Calculated properties

According to r²SCAN+rVV10, ordered Rb0.5K0.5AlBr4 in Cmmm, no. 65 has an electron effective mass of 0.38 m_0.

At the DFT-r2SCAN level, LaScO3 in P2/m, no. 10 shows an electron effective mass of 1.23 m_0.